reaction Al(CH3)2Cl* → Al(CH3)Cl* + CH3* on Al-terminated θ-CuAl2(001) precovered with 3.8 (Cp) per nm², supercell area of 1.83 nm²; harmonic transition-state theory on rev-vdW-DF2 (remark: this method missed its lab check on clean surfaces' barriers; the barrier may be far too high, as the path may not begin at the reactant's lowest pose; the layer rearranges into a higher form than its reference, and a lower one may exist; the search may have missed a lower arrangement of the layer; may be too fast, as any rise to the separated fragments isn't counted); log10 of the reaction probability per collision from the gas (300 °C, if the layer doesn't block it) -12.9
clean Ge(111)-(2×2) with adatoms, reaction Al(CH3)3(g) → Al(CH3)2* + CH3* (dissociative adsorption; Al(CH3)2 goes to the Ge rest atom and CH3 to the Ge adatom) at an adatom and the nearest rest atom (bare Ge and bare Ge), 1.66 nm² supercell; RPBE//r²SCAN+rVV10 (remark: r2SCAN+rVV10 missed its lab check on barriers); activation barrier (from the adsorbed state) 0.48 eV; transition-state energy (relative to the separated reactants) 0.39 eV; reverse barrier 0.69 eV
polar orthorhombic HfO2 (space group Pca2_1) with 6.25% of the cations replaced by Sr and 6.25% by W, σ = 0, single SQS configuration, Hf28Sr2W2O64; PBEsol (remark: not checked against measurements); lattice constant a 5.245 Å; lattice constant b 5.050 Å; lattice constant c 5.074 Å
Ga7AlAs8 (F-43m, cubic), Sb dopant on a Ga site (SbGa), chemically ordered alloy, 4a site, 4 As neighbors, mean bond length 2.46 Å; HSE06; zero phonon line (hole capture at charge +1) 0.85 eV; relaxation energy (hole capture at charge +1) 0.20 eV; mean phonon energy (hole capture at charge +1) 23 meV; lower bound on the Huang Rhys factor (hole capture at charge +1) 8.9; classical barrier to nonradiative capture (hole capture at charge +1) 0.51 eV; emission peak if radiative (hole capture at charge +1) 0.64 eV
Al(CH3)Cl2 adsorbed on Al/Cu-terminated η2-CuAl(001) (axes b < c < a); rev-vdW-DF2; zero-point energy change on adsorption 0.01 eV; net Bader charge on the adsorbate -0.40 e; work function change on adsorption (one adsorbate per 1.23 nm²) 0.18 eV; highest harmonic wavenumber of the adsorbate 3012 cm-1
gaseous AlCl2(NHMe), name: dichloro(methylamido)aluminium; G0W0@ωB97X-D3(BJ)//ωB97X-D3(BJ) (remark: not checked against measurements); binding energy of occupied level 14 (counted from the highest, with levels of like energy grouped) 27.4 eV
diamond (C), defect pair of substitutional S and substitutional O (SC–OC), charge +1, spin 1/2, about Cs symmetry, nucleus: O with 2 C at 1.39 Å, part of the defect, 2.02 Å from the atom with the most spin; DD-PBE0 on HSE06 geometries; isotropic ¹⁷O hyperfine coupling a -153 MHz; axial ¹⁷O hyperfine coupling b (A∥ = a + 2b) -12.4 MHz; quadrupole coupling eQVzz/h of ¹⁷O -13.3 MHz; net spin on the atom (in its Voronoi cell) 0.088 electrons
hydroxylated alpha-Al2O3 (0001) carrying 15.3 × 10¹⁴ bridging OH/cm², band of the bend of OH bonded to two Al and Hf (mixed with the bend of OH bonded to two Al; the higher in wavenumber of 2 such; one mode per cell) at the reacting site before the step O-H* + (O)2HfCl2* → (O)3HfCl* + HCl (earlier: HfCl4 binds at O-H and loses Cl as HCl, then the grafted group loses Cl as HCl to another O-H), 1.4 nm² surface cell; PBEsol (remark: such values missed their lab check in r2SCAN+rVV10); harmonic wavenumber 822 cm-1